Calculated properties

Experiment gives HgI2 (β, Cmc21) at ambient pressure a band gap of 2.39 eV. At the DD-PBE0 level, HgI2 (Cmc21) (at 2 GPa) shows a calculated band gap E$_{g}$ of 2.55 eV.
At the MS-B86bl level, TiPt$_{2}$Se$_{6}$ (No. 164) shows a calculated band gap E$_{g}$ of 0.00 eV.
According to DD-PBE0, Bi$_{5}$SbWO$_{12}$ (No. 1) (ε$_{biax}$ = +4.5% in the (010) plane) has a calculated band gap E$_{g}$ of 3.68 eV.
According to PBEsol, Ca$_{2}$Sn$_{2}$SiP (No. 99) has a calculated band gap E$_{g}$ of 0.00 eV.
At the HSE06 level, Be$_{3}$Zn$_{2}$SeTe$_{4}$ (No. 160) shows a calculated band gap E$_{g}$ of 2.13 eV.
According to PBEsol, TiIrRuSn (No. 119) has a calculated band gap E$_{g}$ of 0.00 eV.
According to HSE06, Cd5STe4 (I-4m2) has a calculated band gap E$_{g}$ of 1.45 eV.
At the M06-SX level, two-layer pseudowollastonite (monocalcium silicate) (uniaxially strained by -1.2% along [001]) shows a calculated band gap E$_{g}$ of 6.81 eV.